formula; space group; case; functional; remark; result
rutile SnO2; P42/mnm; Si on Sn's site, net spin 1 μB at charge +1 and 0 μB at charge 0; DD-r2SCAN; -; "(0/+1) thermodynamic transition level above the valence band edge 1.17 eV; donor ionization energy (0/+1) 2.82 eV"
an extra Mo atom in amorphous Sc2O3; -; mean over cells' lowest sites; DD-PBE0 on r2SCAN geometries; "not checked against measurements; a learned potential made the glass"; "(+5/+6) thermodynamic transition level above the valence band edge 1.91 eV; (+4/+5) thermodynamic transition level above the valence band edge 2.60 eV; (+3/+4) thermodynamic transition level above the valence band edge 3.48 eV; (0/+3) thermodynamic transition level above the valence band edge 4.70 eV"
added Ir atom in a-Zr2Al2O7; -; average of the lowest-energy sites of the cells; r²SCAN; "not checked against measurements; a learned potential made the glass"; "(+1/+3) thermodynamic transition level above the valence band edge 1.52 eV; (-1/+1) thermodynamic transition level above the valence band edge 2.89 eV"
Ti on Mo's site in free-standing monolayer MoSSe (Janus 2H); -; -; HSE06; "a charge is only barely stable; such values missed their lab check"; "(0/+1) thermodynamic transition level above the valence band edge 0.03 eV; donor ionization energy (0/+1) 2.07 eV; ε(+1/0) vs. vacuum -6.04 eV"
zinc-blende CdS; F-43m; K on Cd's site; HSE06; not checked against measurements; "(-1/+1) thermodynamic transition level above the valence band edge 0.49 eV; (-1/+1) thermodynamic transition level below the conduction band edge 1.62 eV"
orthorhombic Ta3N5; -; Pt interstitial; r2SCAN with HSE06 band edges; "a lower state may be missing; spin-orbit coupling matters here, and is left out; less sure for a partly filled d or f shell"; "(0/+2) thermodynamic transition level above the valence band edge 1.42 eV; (0/+2) thermodynamic transition level below the conduction band edge 0.85 eV"
monoclinic HfO2; P21/c, monoclinic; Ta interstitial, lowest-energy configuration for each charge state; DD-r2SCAN; not checked against measurements; "acceptor ionization energy (-1/0) 5.61 eV; rate of change with pressure of ET − EV for the (0/-1) level 15 meV/GPa; pressure coefficient of EC − ε(0/-1) -7 meV/GPa"
ZrSiO4; I41/amd; P on Si's site next to Y on Zr's site, in its lowest form at each charge; HSEsol; not checked against measurements; "(0/+1) thermodynamic transition level above the valence band edge 0.01 eV; rate of change with pressure of ET − EV for the (+1/0) level -4 meV/GPa; pressure coefficient of EC − ε(+1/0) 29 meV/GPa"